In2AlAs3 (space group Imm2)
functional: PBEsol
mean atomic volume: 26.3 Å³/atom

orthorhombic ordered MgSe₀.₂₅S₀.₂₅Te₀.₅ (space group Ama2)
functional: r2SCAN
heat of formation: -1.27 eV/atom

Lu3ZrRu4 (space group C2/m)
functional: MACE-MPA-0 (machine-learned potential)
remark: without LO-TO splitting
maximum zone-center phonon frequency (no LO-TO splitting): 171 1/cm

monoclinic C₇H₄Cl₂Se (space group P2₁/m)
functional: rVV10
heat of formation: 0.03 eV/atom

In6AlAs2Bi5 (space group Cm)
functional: PBEsol
theoretical band-gap energy: 0.00 eV

triclinic Fe₉O₁₀ (space group P1̄)
functional: HSE06
remark: not the ground state
magnetic moment per atom: 2.00 μB per atom

KInAs (space group C2/m)
functional: TM
remark: doubtful
CBM effective mass: 0.18 mₑ

monoclinic Ir₃Se₂Te₄ (space group C2/m)
functional: PBEsol
mean atomic volume: 22.0 Å³/atom